Computed values

Crystal; Theory; Net magnetic moment [μB per atom]
hexagonal Ce3Al; hybrid DFT (HSE06); 1.1
C40 TaSi2; B3LYP; 0.0